Simulation summary

* titanium tungsten carbide (TiW2C3) (No. 194), spin-orbit: if heavy: the Boltzmann equation for a metal (on r2SCAN's electron-phonon coupling, with PBEsol's spin-orbit correction) phonon-limited electrical resistivity at 300 K 28.76 μΩ·cm, r2SCAN electron-phonon resistivity at 300 K in the lowest-resistivity direction, including any SOC correction 24.03 μΩ·cm, resistivity anisotropy ρ_max/ρ_min (r2SCAN, with any spin-orbit correction) 1.98, electron λ_mfp (300 K, r2SCAN, any SOC correction applied) 14.1 nm, Drude relaxation time at 300 K (r2SCAN, with any spin-orbit correction) 28.7 fs, electrical resistivity of a square nanowire 8 nm wide at 300 K (r2SCAN, with any SOC correction) 51.5 μΩ·cm
* CaNa2O4 (No. 71): r2SCAN+rVV10 G 20 GPa, modulus of elasticity in tension 54 GPa
* thallium copper indium selenide (Tl12CuIn13Se26) (No. 146): r²SCAN calculated band gap E_g 0.44 eV
* AlNOZn (No. 92): r2SCANh calculated smallest direct gap 3.96 eV, ρ_calc 5.62 g cm⁻³, formation energy with respect to competing phases 183 meV atom⁻¹
* GeNZr3 (No. 63), spin-orbit: if heavy: phonons alone in r2SCAN, at 300 K r2SCAN electron-phonon resistivity at 300 K, SOC-corrected where applicable 36.78 μΩ·cm, electron λ_mfp (300 K, r2SCAN, any SOC correction applied) 5.6 nm
* Be2Ge5N8 (P21/m): r²SCAN G 115 GPa, modulus of elasticity in tension 282 GPa
* potassium barium niobium oxide (KBa2Nb4O12) (No. 139), start: PBEsol: G0W0@PBEsol Fermi-level renormalisation factor Z from one-shot GW on PBEsol 0.64, G0W0 band narrowing at the Fermi level (PBEsol starting point) 1 %, width of the occupied bands in PBEsol-based single-shot GW 0.50 eV
* titanium rhenium carbide (TiReC2) (No. 194): r²SCAN mean atomic volume 9.9 Å3/atom
* Ti4SiC2O (P63/mmc): r²SCAN ρ_calc 4.74 g cm⁻³, formation energy with respect to competing phases 19 meV atom⁻¹, E_coh 6.60 eV/atom, DOS(E_F) 0.26 per eV per atom
* Al2O3 (C2/m): r²SCAN G 60 GPa, modulus of elasticity in tension 154 GPa; vs experiment: Al2O3 (phase not stated): shear modulus 162 GPa, Young's modulus 386 GPa
* cesium copper oxide (CsCuO) (No. 62): r2SCAN+U ρ_calc 4.65 g cm⁻³, formation energy with respect to competing phases -60 meV atom⁻¹
* N4Si2W (No. 160): r²SCAN ρ_calc 6.62 g cm⁻³, formation energy with respect to competing phases -72 meV atom⁻¹, E_coh 6.32 eV/atom
* AgCdCuSe4Si (No. 82): MPB, on r2SCAN with the gap of HSE06 min. pitch of two adjacent waveguides operating at 1550 nm 1431 nm
* B22P3S4 (R-3m): r²SCAN calculated band gap E_g 3.12 eV
* Mg-Al compound MgAl3 (No. 166), (10-14)-oriented surface: PBEsol workfunction 3.84 eV
* ordered Cd0.5Zn0.5As2 (No. 22): HSE06 ΔE_f -0.14 eV/atom
* Mg2ZnN2 (P63/mmc), (0001) surface: r²SCAN (remark: may be polar) E_surf 1.56 J m⁻²
* silicon ditelluride (SiTe2) (No. 164): vdW-DF-cx total magnetic moment per atom 0.00 Bohr magnetons per atom
* SeTe5 (No. 13): r²SCAN ΔE_f 0.03 eV/atom
* AlClInO (No. 59): r²SCAN total magnetic moment per atom 0.00 Bohr magnetons per atom
* GeP4Si2 (No. 121): r²SCAN mean atomic volume 19.5 Å3/atom
* MgZnSi2N4 (P21): DD-r2SCANH with spin-orbit coupling smallest vertical gap relative to the band gap E_g, both from DD-r2SCANH 0.39 eV
* sodium hexafluorohafnate (Na2HfF6) (No. 164), (11-21)-oriented surface: r²SCAN E_surf 0.05 J m⁻²
* Bi4NiTe3 (R3m), (0001) surface, no spin: r2SCAN+rVV10 E_surf 0.25 J m⁻²
* silver telluride (AgTe4) (No. 5): HSE06 calculated smallest direct gap 0.84 eV
* DyNiAl2 (Cmcm): r2SCAN+rVV10 mean atomic volume 17.4 Å3/atom
* K2LaMoO5 (Pnma): r²SCAN ρ_calc 4.64 g cm⁻³, formation energy with respect to competing phases 179 meV atom⁻¹, E_coh 5.24 eV/atom
* zinc platinum oxide (ZnPt3O4) (No. 10): r²SCAN calculated band gap E_g 0.00 eV
* AsCuNa2S4 (No. 82): r²SCAN high-frequency dielectric constant ε_∞ (r2SCAN) 5.95
* vanadyl difluoride (VOF2) (No. 63): r2SCAN+U+rVV10 B_0 50 GPa
* lithium copper zinc silicide (Li19Cu2Zn3Si8) (No. 187): r²SCAN total magnetic moment per atom 0.00 Bohr magnetons per atom
* Sc-Ti-Pt-Al compound Sc2TiPt6Al3 (No. 139): r²SCAN ρ_calc 12.20 g cm⁻³, formation energy with respect to competing phases 80 meV atom⁻¹, E_coh 5.93 eV/atom, DOS(E_F) 0.46 per eV per atom